Calculated properties

According to HSE06 on r²SCAN geometries, Mn on Si's site at the perfect 60° dislocation in Si (space group Fd-3m) (Burgers vector 1/2⟨110⟩, line along ⟨110⟩, glide plane (111), core structure: glide set, with a 5/7 ring and its core atoms paired along the line, one defect per 15.4 Å of line) (remark: the same calculation in r2SCAN missed its lab check) has a segregation energy to the dislocation with E<sub>F</sub> at VBM + 0.23 eV, sign chosen so that positive means attraction of 1.62 eV and a segregation energy to the dislocation with E<sub>F</sub> at VBM + 0.73 eV, sign chosen so that positive means attraction of 1.42 eV.

According to HSE06 on r²SCAN geometries, interstitial F at the Si core of the basal 90° Shockley partial in SiC (silicon carbide) (space group P6<sub>3</sub>mc, No. 186) (4H polytype, Burgers vector 1/3⟨1-100⟩, line along ⟨11-20⟩, glide plane (0001), core structure: glide set, with the double-period reconstruction, one defect per 12.3 Å of line) (remark: the same calculation in r2SCAN missed its lab check in Si) has a segregation energy to the dislocation with E<sub>F</sub> at VBM + 0.6 eV, sign chosen so that positive means attraction of 4.04 eV and a segregation energy to the dislocation with E<sub>F</sub> at VBM + 2.91 eV, sign chosen so that positive means attraction of 1.81 eV.